Cu1 In1 Pd2 (space group P3m1), Li_Pd (next to 3 In and 9 Pd), 5.56% Li / SOGGA / electronic density of states near the Fermi level (within about 0.4 eV): 0.553 states/eV per atom
Fe4Co2PtNi9 (space group Pmmm) / r²SCAN / electronic density of states near the Fermi level (within about 0.4 eV): 0.509 states/eV per atom / spin polarization near the Fermi level: -43.29 % / maximum local spin moment: 3.229 μ_B
Mo1 Te8 Ti1 W2 (space group P3m1), Vac_W⁰ (site 2 of 2), 36-atom cell / r²SCAN / electronic density of states near the Fermi level (within about 0.4 eV): 0.480 states/eV per atom
Al3 Ti8 (space group C2/m), Zn_Al (next to 12 Ti), 1 in 9 / HISS / electronic density of states near the Fermi level (within about 0.4 eV): 0.576 states/eV per atom
ordered Sr₀.₅Ca₀.₅ZnSi (space group P3̄m1), Vac_Ca⁰, 24-atom cell / TASK / electronic density of states near the Fermi level (within about 0.4 eV): 0.339 states/eV per atom
HfZr4C5 (space group C2/m) / BEEF-vdW / electronic density of states near the Fermi level (within about 0.4 eV): 0.158 states/eV per atom
O1 P1 Ru1 Y1 (space group P4/nmm) / N12 / electronic density of states near the Fermi level (within about 0.4 eV): 0.290 states/eV per atom
Hf2Ta5NbC6 (space group R3m), middle pair / GGA-PBEsol / electronic density of states near the Fermi level (within about 0.4 eV): 0.430 states/eV per atom / defect pairing energy (negative when pairing is favourable): 0.072 eV
Mg1 Ni2 Ta1 (space group P4/mmm), Nb_Ta, 1 in 8 / GGA-PBEsol / electronic density of states near the Fermi level (within about 0.4 eV): 0.715 states/eV per atom
Ag5 Sn1 (space group R32), Pb_Ag (next to 10 Ag and 2 Sn), 1 in 20 / r²SCAN / electronic density of states near the Fermi level (within about 0.4 eV): 0.267 states/eV per atom
Al1 Pt5 (space group Cmmm), Au_Pt (site 1 of 3), 1 in 30 / HSE / electronic density of states near the Fermi level (within about 0.4 eV): 0.529 states/eV per atom
ordered Hf₀.₅Ti₀.₅Ni₂ (space group F4̄3m), Vac_Ni⁰, 24-atom cell / GGA-PBEsol / electronic density of states near the Fermi level (within about 0.4 eV): 1.106 states/eV per atom